We ran rev-vdW-DF2 on CCC* dissociation into C2* and C* on Ni(111) (remark: the surface itself rearranges) and found that its stretched C–C distance of the dissociating bond in the transition state is 1.69 Å, its imaginary frequency of the transition state (magnitude, rigid slab) is 85 cm⁻¹, its net adsorbate charge at the transition state from Bader analysis is -1.25 e and its zero-point energy correction to the forward activation energy is -0.04 eV.

We ran rev-vdW-DF2 on the reaction CH3C(C)O* → CH3CO* + C* on Pt(111) and found that its stretched C–C distance of the dissociating bond in the transition state is 1.99 Å, its imaginary frequency of the transition state (magnitude, rigid slab) is 371 cm⁻¹, its net adsorbate charge at the transition state from Bader analysis is -0.18 e and its zero-point energy correction to the forward activation energy is -0.06 eV.

We ran rev-vdW-DF2 on CCCH(O)O* dissociation into HCOO* and C2* on Ir(100) and found that its stretched C–C distance of the dissociating bond in the transition state is 1.90 Å, its imaginary frequency of the transition state (magnitude, rigid slab) is 365 cm⁻¹, its net adsorbate charge at the transition state from Bader analysis is -1.24 e and its zero-point energy correction to the forward activation energy is -0.07 eV.

We ran rev-vdW-DF2 on isomerization of cyclic CCHCHCHCH(ads) to CHCHCHCCH(ads) over Co/Si-terminated CoSi2 (110) (remark: the saddle is mainly another motion than the bond's breaking) and found that its stretched C–C distance of the dissociating bond in the transition state is 3.06 Å, its imaginary frequency of the transition state (magnitude, rigid slab) is 177 cm⁻¹, its net adsorbate charge at the transition state from Bader analysis is -2.44 e and its zero-point energy correction to the forward activation energy is -0.14 eV.

When scission of surface-bound CH2CH into surface-bound CH2 and CH on the Hf/N termination of HfN(100) is calculated with rev-vdW-DF2, the stretched C–C distance of the dissociating bond in the transition state is 2.57 Å, the imaginary frequency of the transition state (magnitude, rigid slab) is 276 cm⁻¹, the net adsorbate charge at the transition state from Bader analysis is -1.61 e and the zero-point energy correction to the forward activation energy is -0.14 eV.